Computed values

crystal	space group	method	result
In4Se3S	No. 8	MACE-MPA-0+D3(BJ) (machine-learned potential)	shear modulus (Hill average) 16.84 GPa; Young's modulus (Hill average) 42.41 GPa
Mg3Zn4O7	Cm	SevenNet-l3i5 (machine-learned potential)	shear modulus (Hill average) 41.76 GPa; Young's modulus (Hill average) 112.6 GPa; Poisson's ratio (Hill average) 0.348
Sn4S5Se3	No. 160	GGA-PBE	shear modulus (Hill average) 22.39 GPa; Young's modulus (Hill average) 55.38 GPa; elastic constant C11 70.60 GPa; elastic constant C12 21.19 GPa; elastic constant C13 15.14 GPa; elastic constant C33 71.77 GPa
CdAl2HfO6	No. 164	GGA-PBE	shear modulus (Hill average) 63.90 GPa; Young's modulus (Hill average) 170.5 GPa; elastic constant C11 230.8 GPa; elastic constant C12 117.9 GPa; elastic constant C13 143.7 GPa